Calculated properties

Formula, Space group, System, Functional, Remark, Result
monoclinic ZrO2, P2_1/c, "tungsten incorporated on the zirconium sublattice (WZr), total magnetic moment 0 μB for q = +2 and 1 μB for q = +1", DFT-r2SCAN, the host also self-traps holes; such values missed their lab check, photoluminescence linewidth at 0 K for recombination of a valence-band hole with the defect in charge state +1 0.52 eV
diamond cubic Si, Fd-3m, "Sb on Si's site next to interstitial Cl, net spin 1 μB at charge +1 and 0 μB at charge 0, in a metastable form at charge +1", DFT-HSE06, it has rearranged away from the named sites; one charge is never the lowest (negative U); the pair isn't bound at some charges; such values missed their lab check, emission linewidth at 0 K for electron capture by the +1 charge state 0.09 eV; photoluminescence linewidth at 0 K for recombination of a valence-band hole with the defect in charge state 0 0.09 eV
zinc blende InP, F-43m, "gallium incorporated on the phosphorus sublattice (GaP), total magnetic moment 1 μB for q = -1 and 0 μB for q = -2", DD-r²SCAN, such values missed their lab check, photoluminescence linewidth at 0 K for recombination of a valence-band hole with the defect in charge state -2 0.13 eV
baddeleyite-type HfO2, -, "interstitial iridium (Ir_{i}), net spin moment: 1 μB for charge 0, 0 μB for charge -1, metastable defect configuration for charge 0", HISS, one charge is never the lowest (negative U); such values missed their lab check, emission linewidth at 0 K for electron capture by the 0 charge state 0.53 eV
wurtzite GaN, P63mc, "Tc on Ga's site, net spin 2 μB at charge +2 and 1 μB at charge +1", DFT-HSE06, such values missed their lab check, emission linewidth at 0 K for electron capture by the +2 charge state 0.39 eV; photoluminescence linewidth at 0 K for recombination of a valence-band hole with the defect in charge state +1 0.40 eV
diamond (C), -, "interstitial hydrogen (H_{i}), total magnetic moment 1 μB for q = 0 and 0 μB for q = -1", HISS, such values missed their lab check, emission linewidth at 0 K for electron capture by the 0 charge state 0.31 eV; photoluminescence linewidth at 0 K for recombination of a valence-band hole with the defect in charge state -1 0.28 eV
β-Si3N4, -, "osmium incorporated on the silicon sublattice (OsSi), net spin moment: 2 μB for charge -4, 1 μB for charge -5, metastable defect configuration for charge -5", DD-r²SCAN, one charge is never the lowest (negative U); the spin is unsure; an unsure charge correction; such values missed their lab check, photoluminescence linewidth at 0 K for recombination of a valence-band hole with the defect in charge state -5 0.48 eV
4H-SiC, -, "silicon self-interstitial (Si_{i}), total magnetic moment 1 μB for q = +3 and 0 μB for q = +2", HISS, one charge is never the lowest (negative U); such values missed their lab check, emission linewidth at 0 K for electron capture by the +3 charge state 0.41 eV; photoluminescence linewidth at 0 K for recombination of a valence-band hole with the defect in charge state +2 0.45 eV
alpha-quartz SiO2, -, "iridium incorporated on the silicon sublattice (IrSi), net spin moment: 0 μB for charge +1, 1 μB for charge 0, metastable defect configuration for charge 0", DFT-r2SCAN, such values missed their lab check, emission linewidth at 0 K for electron capture by the +1 charge state 0.57 eV; photoluminescence linewidth at 0 K for recombination of a valence-band hole with the defect in charge state 0 0.55 eV
beta-Ga2O3, -, "vacancy–vacancy complex (VO–VO), first O site 3-coordinate by Ga, mean 1.91 Å, second O site 3-coordinate by Ga, mean 1.87 Å, spin-only moments 1 μB (charge +3) and 0 μB (charge +2), charge +3 in a higher-lying local minimum", HISS, one charge is never the lowest (negative U); the pair isn't bound at some charges; such values missed their lab check, emission linewidth at 0 K for electron capture by the +3 charge state 0.55 eV
zinc blende SiGe, F-43m, "interstitial zinc (Zn_{i}), ordered alloy, total magnetic moment 1 μB for q = +1 and 0 μB for q = 0", DD-r²SCAN, such values missed their lab check, emission linewidth at 0 K for electron capture by the +1 charge state 0.05 eV; photoluminescence linewidth at 0 K for recombination of a valence-band hole with the defect in charge state 0 0.05 eV
InGaZnO4, P2/m, "aluminum–vacancy complex (AlZn–VO), ordered-cation cell, O site, neighbours 2 Ga + 2 Zn, d_avg = 2.03 Å, M = 1 μB (q = +2), M = 0 μB (q = +1), metastable at q = +2", DD-r²SCAN, one charge is never the lowest (negative U); the pair isn't bound at some charges; such values missed their lab check, emission linewidth at 0 K for electron capture by the +2 charge state 0.41 eV; photoluminescence linewidth at 0 K for recombination of a valence-band hole with the defect in charge state +1 0.46 eV
sapphire (Al2O3), -, "calcium incorporated on the aluminum sublattice (CaAl), total magnetic moment 3 μB for q = +2 and 2 μB for q = +1", DD-r²SCAN, the spin is unsure; such values missed their lab check, emission linewidth at 0 K for electron capture by the +2 charge state 0.77 eV
diamond-cubic Ge, -, "substitutional nickel (NiGe), total magnetic moment 1 μB for q = -1 and 2 μB for q = -2", DD-r²SCAN, the spin is unsure; such values missed their lab check, emission linewidth at 0 K for electron capture by the -1 charge state 0.07 eV; photoluminescence linewidth at 0 K for recombination of a valence-band hole with the defect in charge state -2 0.05 eV
wurtzite AlN, P6_3mc, "nickel incorporated on the aluminum sublattice (NiAl), total magnetic moment 2 μB for q = -1 and 1 μB for q = -2", HISS, such values missed their lab check, emission linewidth at 0 K for electron capture by the -1 charge state 0.52 eV; photoluminescence linewidth at 0 K for recombination of a valence-band hole with the defect in charge state -2 0.55 eV